Calculated properties

- monoclinic HfO2 in P21/c, C on O's site next to Sn on Hf's site, charge -1, spin 1/2, on the O site with 4 Hf at a mean 2.20 Å, about C1 symmetry, nucleus: O with 3 Hf at 2.08 to 2.26 Å and 1 Sn at 2.34 Å, 2.71 Å from the atom with the most spin: DD-PBE0 on HSE06 geometries (remark: this charge is never the stable one) isotropic ¹⁷O hyperfine constant A_iso -13.9 MHz, uniaxial hyperfine constant b of the oxygen-17 nucleus (A∥ = a + 2b) -4.13 MHz, nuclear quadrupole coupling constant of ¹⁷O -1.13 MHz, spin-up minus spin-down electron count in the atom's Voronoi cell 0.026 electrons
- theta-Al₂O₃ in C2/m, Ga-vacancy pair (Ga_Al–V_O), charge +1, spin 1/2, on the Al site with 4 O at a mean 1.77 Å and the O site with 3 Al at a mean 1.83 Å, about Cs symmetry, nucleus: O with 1 Ga at 1.87 Å and 3 Al at 1.92 to 1.97 Å, 1.87 Å from the atom with the most spin: DD-PBE0 on HSE06 geometries (remark: this charge is never the stable one) isotropic ¹⁷O hyperfine constant A_iso -21.2 MHz, uniaxial hyperfine constant b of the oxygen-17 nucleus (A∥ = a + 2b) -6.01 MHz, nuclear quadrupole coupling constant of ¹⁷O -2.81 MHz, spin-up minus spin-down electron count in the atom's Voronoi cell 0.033 electrons